r2SCAN meta-GGA gives a Zn atom (bonded to 3 O and 1 H; to 5 O without the defect; 1.68 Å from the defect) at an O vacancy holding two H (charge 0; as two H on metals; the missing O was bonded to 2 Ga and 1 Zn; nearest metals Ga at 1.8 Å, Zn at 2.0 Å, Ga at 2.8 Å, Zn at 3.2 Å and Zn at 3.3 Å) in a-Ga-Zn-O (cation ratio Ga:Zn = 1:5) (remark: such values missed their lab check; a learned potential made the glass; includes a lasting rearrangement of the glass; the sign means little, as η is near 1) a C_Q (e²qQ/h) of ⁶⁷Zn of -13.7 MHz and a quadrupolar asymmetry parameter ηQ of 0.99.

r2SCAN meta-GGA predicts that a Zn atom (bonded to 4 O; to 5 O without the defect; 2.55 Å from the defect) at an O vacancy holding one H (charge +1; as H on metal; the missing O was bonded to 4 Zn; nearest metals Zn at 1.9 Å, Zn at 2.0 Å, Zn at 2.0 Å, Zn at 2.6 Å and In at 3.0 Å) in amorphous In-Zn oxide (In:Zn = 1:5) (remark: such values missed their lab check; a learned potential made the glass) has a C_Q (e²qQ/h) of ⁶⁷Zn of -19.4 MHz and a quadrupolar asymmetry parameter ηQ of 0.85.

LAK on r2SCAN geometries predicts that a Zn atom (bonded to 4 O; 3.33 Å from the defect) at interstitial H (charge +1; as a hydroxyl; nearest metals Zn at 2.3 Å, Zn at 2.4 Å, Ga at 2.6 Å, Zn at 2.7 Å and Zn at 3.1 Å) in amorphous Ga-Zn oxide (Ga:Zn = 1:2) (remark: such values missed their lab check; a learned potential made the glass; includes a lasting rearrangement of the glass) has a C_Q (e²qQ/h) of ⁶⁷Zn of -18.5 MHz.